First-principles data

isolated neutral B–Sn diatomic system, lowest electronic state found, relative to the separate atoms; scalar-relativistic ωB97M-V (remark: not checked against measurements); potential energy of interaction with the atoms 1.5 Å apart: 4.171 eV; potential energy of interaction with the atoms 1.6 Å apart: 1.811 eV; potential energy of interaction with the atoms 1.8 Å apart: -1.044 eV; potential energy of interaction with the atoms 2 Å apart: -2.229 eV
isolated neutral Cs–Hg diatomic system, lowest electronic state found, relative to the separate atoms; scalar-relativistic MP2 (remark: not checked against measurements); potential energy of interaction with the atoms 1 Å apart: 376.4 eV; potential energy of interaction with the atoms 1.1 Å apart: 242.1 eV; potential energy of interaction with the atoms 1.2 Å apart: 158.4 eV; potential energy of interaction with the atoms 1.3 Å apart: 105.5 eV; potential energy of interaction with the atoms 1.4 Å apart: 71.54 eV; potential energy of interaction with the atoms 1.5 Å apart: 49.22 eV
isolated neutral Mo–Hf diatomic system, lowest electronic state found, relative to the separate atoms; scalar-relativistic LDA (remark: not checked against measurements; lacks spin-orbit coupling, which matters here); potential energy of interaction with the atoms 1.1 Å apart: 121.2 eV; potential energy of interaction with the atoms 1.2 Å apart: 71.42 eV; potential energy of interaction with the atoms 1.3 Å apart: 40.96 eV; potential energy of interaction with the atoms 1.4 Å apart: 22.17 eV; potential energy of interaction with the atoms 1.5 Å apart: 10.71 eV; potential energy of interaction with the atoms 1.6 Å apart: 3.966 eV
isolated neutral Y–Mo diatomic system, lowest electronic state found, relative to the separate atoms; scalar-relativistic MP2 (remark: not checked against measurements); potential energy of interaction with the atoms 1.8 Å apart: 0.526 eV; potential energy of interaction with the atoms 2.2 Å apart: -0.712 eV
isolated neutral Li–Os diatomic system, lowest electronic state found, relative to the separate atoms; scalar-relativistic PBE0 (remark: not checked against measurements; lacks spin-orbit coupling, which matters here); potential energy of interaction with the atoms 0.7 Å apart: 121.5 eV; potential energy of interaction with the atoms 0.8 Å apart: 73.08 eV; potential energy of interaction with the atoms 0.9 Å apart: 44.31 eV; potential energy of interaction with the atoms 1 Å apart: 27.06 eV; potential energy of interaction with the atoms 1.1 Å apart: 16.78 eV; potential energy of interaction with the atoms 1.2 Å apart: 10.72 eV
isolated neutral Cu–Y diatomic system, lowest electronic state found, relative to the separate atoms; scalar-relativistic LDA (remark: not checked against measurements); potential energy of interaction with the atoms 2 Å apart: -1.340 eV; potential energy of interaction with the atoms 2.2 Å apart: -2.384 eV
isolated neutral Na–Cs diatomic system, lowest electronic state found, relative to the separate atoms; scalar-relativistic r2SCAN (remark: not checked against measurements); potential energy of interaction with the atoms 0.2 Å apart: 10570.5 eV; potential energy of interaction with the atoms 0.25 Å apart: 6519.1 eV; potential energy of interaction with the atoms 0.3 Å apart: 4338.1 eV; potential energy of interaction with the atoms 0.4 Å apart: 2139.9 eV; potential energy of interaction with the atoms 0.45 Å apart: 1549.1 eV; potential energy of interaction with the atoms 0.5 Å apart: 1150.5 eV
isolated neutral O–Sr diatomic system, lowest electronic state found, relative to the separate atoms; scalar-relativistic Hartree-Fock (remark: not checked against measurements); potential energy of interaction with the atoms 1.6 Å apart: 1.062 eV
isolated neutral Zn–Xe diatomic system, lowest electronic state found, relative to the separate atoms; scalar-relativistic r2SCAN (remark: not checked against measurements); potential energy of interaction with the atoms 1.3 Å apart: 50.95 eV; potential energy of interaction with the atoms 1.4 Å apart: 35.06 eV; potential energy of interaction with the atoms 1.5 Å apart: 24.41 eV; potential energy of interaction with the atoms 1.6 Å apart: 17.18 eV; potential energy of interaction with the atoms 1.8 Å apart: 8.775 eV; potential energy of interaction with the atoms 2 Å apart: 4.695 eV
isolated neutral K–Sn diatomic system, lowest electronic state found, relative to the separate atoms; scalar-relativistic LDA (remark: not checked against measurements); potential energy of interaction with the atoms 2 Å apart: 3.451 eV; potential energy of interaction with the atoms 2.2 Å apart: 1.339 eV; potential energy of interaction with the atoms 2.4 Å apart: -0.122 eV; potential energy of interaction with the atoms 2.6 Å apart: -0.942 eV; potential energy of interaction with the atoms 2.8 Å apart: -1.364 eV
isolated neutral Si–Sc diatomic system, lowest electronic state found, relative to the separate atoms; scalar-relativistic CCSD(T) (remark: not checked against measurements); potential energy of interaction with the atoms 0.15 Å apart: 10322.8 eV; potential energy of interaction with the atoms 0.2 Å apart: 5912.2 eV; potential energy of interaction with the atoms 0.25 Å apart: 3738.2 eV; potential energy of interaction with the atoms 0.3 Å apart: 2567.1 eV; potential energy of interaction with the atoms 0.35 Å apart: 1794.1 eV; potential energy of interaction with the atoms 0.4 Å apart: 1260.4 eV
isolated neutral Mo–Ag diatomic system, lowest electronic state found, relative to the separate atoms; scalar-relativistic r2SCAN (remark: not checked against measurements); potential energy of interaction with the atoms 1.3 Å apart: 55.06 eV; potential energy of interaction with the atoms 1.4 Å apart: 36.39 eV; potential energy of interaction with the atoms 1.5 Å apart: 23.88 eV; potential energy of interaction with the atoms 1.6 Å apart: 15.45 eV; potential energy of interaction with the atoms 1.8 Å apart: 6.063 eV; potential energy of interaction with the atoms 2 Å apart: 1.768 eV
an isolated pair of neutral Br and Lu atoms, lowest electronic state found, relative to the separate atoms; scalar-relativistic PBE0 (remark: not checked against measurements); potential energy of interaction with the atoms 0.35 Å apart: 8539.5 eV; potential energy of interaction with the atoms 0.4 Å apart: 5796.1 eV; potential energy of interaction with the atoms 0.45 Å apart: 4074.7 eV; potential energy of interaction with the atoms 0.5 Å apart: 2934.2 eV; potential energy of interaction with the atoms 0.6 Å apart: 1550.7 eV; potential energy of interaction with the atoms 0.7 Å apart: 858.3 eV
isolated neutral Ge–Ag diatomic system, lowest electronic state found, relative to the separate atoms; scalar-relativistic MP2 (remark: not checked against measurements); potential energy of interaction with the atoms 0.8 Å apart: 428.3 eV; potential energy of interaction with the atoms 0.9 Å apart: 270.1 eV; potential energy of interaction with the atoms 1 Å apart: 168.8 eV; potential energy of interaction with the atoms 1.1 Å apart: 103.9 eV; potential energy of interaction with the atoms 1.2 Å apart: 64.09 eV; potential energy of interaction with the atoms 1.3 Å apart: 39.61 eV
isolated neutral Mg–As diatomic system, lowest electronic state found, relative to the separate atoms; scalar-relativistic LDA (remark: not checked against measurements); potential energy of interaction with the atoms 0.2 Å apart: 7576.4 eV; potential energy of interaction with the atoms 0.25 Å apart: 4770.2 eV; potential energy of interaction with the atoms 0.3 Å apart: 3121.4 eV; potential energy of interaction with the atoms 0.35 Å apart: 2113.6 eV; potential energy of interaction with the atoms 0.4 Å apart: 1477.2 eV; potential energy of interaction with the atoms 0.45 Å apart: 1066.3 eV
isolated neutral Nb–Ir diatomic system, lowest electronic state found, relative to the separate atoms; scalar-relativistic PBE0 (remark: not checked against measurements; lacks spin-orbit coupling, which matters here); potential energy of interaction with the atoms 1.1 Å apart: 137.6 eV; potential energy of interaction with the atoms 1.2 Å apart: 82.19 eV; potential energy of interaction with the atoms 1.3 Å apart: 47.70 eV; potential energy of interaction with the atoms 1.4 Å apart: 26.19 eV; potential energy of interaction with the atoms 1.5 Å apart: 12.95 eV; potential energy of interaction with the atoms 1.6 Å apart: 4.913 eV
isolated neutral Zr–Rh diatomic system, lowest electronic state found, relative to the separate atoms; scalar-relativistic ωB97M-V (remark: not checked against measurements); potential energy of interaction with the atoms 0.7 Å apart: 879.8 eV; potential energy of interaction with the atoms 0.8 Å apart: 523.4 eV; potential energy of interaction with the atoms 0.9 Å apart: 307.3 eV; potential energy of interaction with the atoms 1 Å apart: 181.5 eV; potential energy of interaction with the atoms 1.1 Å apart: 107.8 eV; potential energy of interaction with the atoms 1.2 Å apart: 63.71 eV
isolated neutral Br–Y diatomic system, lowest electronic state found, relative to the separate atoms; scalar-relativistic CCSD(T) (remark: not checked against measurements); potential energy of interaction with the atoms 1.5 Å apart: 25.08 eV; potential energy of interaction with the atoms 1.6 Å apart: 15.67 eV; potential energy of interaction with the atoms 1.8 Å apart: 4.386 eV; potential energy of interaction with the atoms 2 Å apart: -1.134 eV; potential energy of interaction with the atoms 2.2 Å apart: -3.652 eV
isolated neutral P–Pb diatomic system, lowest electronic state found, relative to the separate atoms; scalar-relativistic ωB97M-V (remark: not checked against measurements; lacks spin-orbit coupling, which matters here); potential energy of interaction with the atoms 1 Å apart: 146.4 eV; potential energy of interaction with the atoms 1.1 Å apart: 94.74 eV; potential energy of interaction with the atoms 1.2 Å apart: 62.12 eV; potential energy of interaction with the atoms 1.3 Å apart: 40.74 eV; potential energy of interaction with the atoms 1.4 Å apart: 26.32 eV; potential energy of interaction with the atoms 1.5 Å apart: 16.45 eV
isolated neutral Ne–Te diatomic system, lowest electronic state found, relative to the separate atoms; scalar-relativistic r2SCAN (remark: not checked against measurements); potential energy of interaction with the atoms 0.5 Å apart: 1013.1 eV; potential energy of interaction with the atoms 0.6 Å apart: 580.4 eV; potential energy of interaction with the atoms 0.7 Å apart: 357.3 eV; potential energy of interaction with the atoms 0.8 Å apart: 228.1 eV; potential energy of interaction with the atoms 0.9 Å apart: 143.4 eV; potential energy of interaction with the atoms 1 Å apart: 89.05 eV
isolated neutral O–Pb diatomic system, lowest electronic state found, relative to the separate atoms; scalar-relativistic CCSD(T) (remark: not checked against measurements); potential energy of interaction with the atoms 0.35 Å apart: 2798.7 eV; potential energy of interaction with the atoms 0.4 Å apart: 1965.2 eV; potential energy of interaction with the atoms 0.45 Å apart: 1419.5 eV; potential energy of interaction with the atoms 0.5 Å apart: 1043.1 eV; potential energy of interaction with the atoms 0.6 Å apart: 583.2 eV; potential energy of interaction with the atoms 0.7 Å apart: 340.4 eV
isolated neutral Cu–Tc diatomic system, lowest electronic state found, relative to the separate atoms; scalar-relativistic LDA (remark: not checked against measurements); potential energy of interaction with the atoms 0.7 Å apart: 558.0 eV; potential energy of interaction with the atoms 0.8 Å apart: 319.3 eV; potential energy of interaction with the atoms 0.9 Å apart: 190.7 eV; potential energy of interaction with the atoms 1 Å apart: 116.3 eV; potential energy of interaction with the atoms 1.1 Å apart: 71.25 eV; potential energy of interaction with the atoms 1.2 Å apart: 43.48 eV
isolated neutral Mg–Al diatomic system, lowest electronic state found, relative to the separate atoms; scalar-relativistic PBE0 (remark: not checked against measurements); potential energy of interaction with the atoms 2.4 Å apart: -0.053 eV; potential energy of interaction with the atoms 2.6 Å apart: -0.368 eV
isolated neutral Si–K diatomic system, lowest electronic state found, relative to the separate atoms; scalar-relativistic Hartree-Fock (remark: not checked against measurements); potential energy of interaction with the atoms 0.15 Å apart: 9552.1 eV; potential energy of interaction with the atoms 0.2 Å apart: 5496.0 eV; potential energy of interaction with the atoms 0.25 Å apart: 3463.5 eV; potential energy of interaction with the atoms 0.3 Å apart: 2364.6 eV; potential energy of interaction with the atoms 0.35 Å apart: 1717.2 eV; potential energy of interaction with the atoms 0.4 Å apart: 1228.0 eV
isolated neutral Rb–Ru diatomic system, lowest electronic state found, relative to the separate atoms; scalar-relativistic CCSD(T) (remark: not checked against measurements); potential energy of interaction with the atoms 1 Å apart: 191.4 eV; potential energy of interaction with the atoms 1.1 Å apart: 120.5 eV; potential energy of interaction with the atoms 1.2 Å apart: 76.57 eV; potential energy of interaction with the atoms 1.3 Å apart: 49.16 eV; potential energy of interaction with the atoms 1.4 Å apart: 31.66 eV; potential energy of interaction with the atoms 1.5 Å apart: 19.97 eV
isolated neutral Cr–Rb diatomic system, lowest electronic state found, relative to the separate atoms; scalar-relativistic CCSD(T) (remark: not checked against measurements); potential energy of interaction with the atoms 1.5 Å apart: 16.92 eV; potential energy of interaction with the atoms 1.6 Å apart: 11.53 eV; potential energy of interaction with the atoms 1.8 Å apart: 5.429 eV; potential energy of interaction with the atoms 2 Å apart: 2.569 eV
isolated neutral S–V diatomic system, lowest electronic state found, relative to the separate atoms; scalar-relativistic r2SCAN (remark: not checked against measurements); potential energy of interaction with the atoms 0.5 Å apart: 792.4 eV; potential energy of interaction with the atoms 0.6 Å apart: 471.1 eV; potential energy of interaction with the atoms 0.7 Å apart: 295.3 eV
an isolated pair of neutral Tc atoms, lowest electronic state found, relative to the separate atoms; scalar-relativistic LDA (remark: not checked against measurements); potential energy of interaction with the atoms 0.3 Å apart: 10892.7 eV; potential energy of interaction with the atoms 0.35 Å apart: 7447.5 eV; potential energy of interaction with the atoms 0.4 Å apart: 5219.4 eV; potential energy of interaction with the atoms 0.45 Å apart: 3664.1 eV; potential energy of interaction with the atoms 0.5 Å apart: 2654.9 eV; potential energy of interaction with the atoms 0.6 Å apart: 1502.4 eV
isolated neutral V–Zn diatomic system, lowest electronic state found, relative to the separate atoms; scalar-relativistic CCSD(T) (remark: not checked against measurements); potential energy of interaction with the atoms 1.2 Å apart: 36.80 eV; potential energy of interaction with the atoms 1.3 Å apart: 24.48 eV; potential energy of interaction with the atoms 1.5 Å apart: 11.28 eV; potential energy of interaction with the atoms 1.6 Å apart: 7.746 eV; potential energy of interaction with the atoms 1.8 Å apart: 3.645 eV; potential energy of interaction with the atoms 2 Å apart: 1.486 eV
an isolated pair of neutral Ca and Sc atoms, lowest electronic state found, relative to the separate atoms; scalar-relativistic r2SCAN (remark: not checked against measurements); potential energy of interaction with the atoms 1.1 Å apart: 57.67 eV; potential energy of interaction with the atoms 1.2 Å apart: 39.21 eV; potential energy of interaction with the atoms 1.3 Å apart: 26.73 eV; potential energy of interaction with the atoms 1.4 Å apart: 18.12 eV; potential energy of interaction with the atoms 1.5 Å apart: 12.18 eV; potential energy of interaction with the atoms 1.6 Å apart: 8.139 eV
isolated neutral B–Na diatomic system, lowest electronic state found, relative to the separate atoms; scalar-relativistic LDA (remark: not checked against measurements); potential energy of interaction with the atoms 0.6 Å apart: 99.71 eV; potential energy of interaction with the atoms 0.7 Å apart: 58.46 eV; potential energy of interaction with the atoms 0.8 Å apart: 35.96 eV; potential energy of interaction with the atoms 0.9 Å apart: 23.26 eV; potential energy of interaction with the atoms 1 Å apart: 15.78 eV; potential energy of interaction with the atoms 1.1 Å apart: 11.10 eV
an isolated pair of neutral Cl and Br atoms, lowest electronic state found, relative to the separate atoms; scalar-relativistic MP2 (remark: not checked against measurements); potential energy of interaction with the atoms 0.9 Å apart: 169.7 eV; potential energy of interaction with the atoms 1 Å apart: 112.0 eV; potential energy of interaction with the atoms 1.1 Å apart: 72.28 eV; potential energy of interaction with the atoms 1.2 Å apart: 45.52 eV; potential energy of interaction with the atoms 1.3 Å apart: 27.83 eV; potential energy of interaction with the atoms 1.4 Å apart: 16.29 eV